| crystal | space group | case | method | remark | isotropic HFCC for ¹³C [MHz] | b(¹³C) (where A∥ = a + 2b) [MHz] | integrated spin magnetization in the atom's Voronoi volume [electrons] |
|---|---|---|---|---|---|---|---|
| 4H-SiC | P63mc | N on C's site next to a vacancy of Si, 4H polytype, charge 0, spin 3/2, on the hexagonal site of C and the quasi-cubic site of Si, about Cs symmetry, nucleus: C with 4 Si at 1.88 to 1.90 Å, 2.92 Å from the atom with the most spin, mean of 3 alike | DD-PBE0 on HSE06 geometries | a state with opposed spins is lower; not HSE06's ground state | 6.71 | 1.71 | 0.046 |